Computed values

formula  space group  case  method  remark  surface energy [J/m2]
Y3Co  Pnma  (001) surface, 12.3 Å film  r²SCAN  -  1.19
CsCl-type potassium fluoride (110) surface  -  film thickness 6.7 Å  PBEsol  -  0.33
tetragonal NiPd₂VGe₂ (001) surface  #115  film thickness 6.6 Å  PBEsol  -  0.95
LuBiO4  P2/c  (001) surface, 5.4 Å film  SevenNet-l3i5 (machine-learned potential)  doubtful  0.86
CeRh2Sn2  P4/nmm  (100) surface, 6.6 Å film  PBEsol  -  1.31
trigonal CrCdTlCl₆ (11-20) surface  #149  film thickness 13.0 Å  HSE06  -  0.20
orthorhombic Rh₆Mg₅Te (010) surface  #65  film thickness 19.7 Å  PET-OMat-S (machine-learned potential)  -  1.49
monoclinic ordered GaAs₀.₅Sb₀.₅ (100) surface  #4  film thickness 11.4 Å  r²SCAN+D3(BJ)  -  0.44
TiV2C2  R-3m  (11-20) surface, 7.3 Å film  HSE03  doubtful: it includes the strain energy of another functional's geometry  3.55
orthorhombic Li₂ZrO₃ (lithium zirconium oxide)  #65  (010) face, film thickness 4.7 Å  rigid-ion Morse (force field)  -  0.73
NbPdGa  I4mm  (110) surface, 10.2 Å film  PET-MAD-S 1.6 (machine-learned potential)  -  1.90
rhombohedral AuPd₂Pt (10-10) surface  #166  film thickness 8.0 Å  PET-OMAD-S (machine-learned potential)  -  1.66